DFT results

When Cl on C's site next to Ga on Si's site in 4H-SiC in P63mc (4H polytype, charge +1, spin 1/2, on the hexagonal site of C and the hexagonal site of Si, about Cs symmetry, nucleus: C with 4 Si at 1.83 to 1.91 Å, 1.83 Å from the atom with the most spin) is calculated with DD-PBE0 on HSE06 geometries, the carbon-13 contact hyperfine coupling is 26.7 MHz, the dipolar ¹³C hyperfine coupling constant T (A∥ = a<sub>iso</sub> + 2T) is 1.55 MHz and the net spin within the atom's Voronoi cell is 0.028 electrons.
When Sc on C's site in C in Fd-3m (charge 0, spin 1/2, about Cs symmetry, nucleus: C with 4 C at 1.49 to 1.58 Å and 1 Sc at 2.45 Å, 1.49 Å from the atom with the most spin, mean of 4 alike) is calculated with DD-PBE0 on HSE06 geometries, the carbon-13 contact hyperfine coupling is -11.6 MHz, the dipolar ¹³C hyperfine coupling constant T (A∥ = a<sub>iso</sub> + 2T) is 1.42 MHz and the net spin within the atom's Voronoi cell is 0.003 electrons.